amorphous Se-Ga-Ge (20 at.% Ga and 16 at.% Ge, balance Se) by r2SCAN+rVV10 (remark: a learned potential made the glass) → mass per unit volume 4.426 g/cm^3, Young's modulus E 23.0 GPa, average coordination number 2.90, bond length (mean) 2.407 Å, formation energy E_f -0.379 eV per atom